molecular O2 interstitial defect in a-InGaZnO4 cooled at a rate of 270 K ps⁻¹, at a site next to a void, relaxing in charge state 0 to triplet O2 with one O–In bond of 2.57 Å and the other O not bonded to any metal | HSE06 (remark: a learned potential made the glass; not checked against measurements, and a related check on crystals missed; one site in one model) | effective correlation energy U 0.51 eV
Si vacancy near the interface of SiO2 on 4H-SiC(11-20), 5.3 Å inside the 4H-SiC as measured from interface 2, site with 4 bonds to C | HSE06 (remark: one site in one model; this method missed its lab check) | effective correlation energy U (charge -2) 0.46 eV | effective correlation energy U (charge -3) 0.46 eV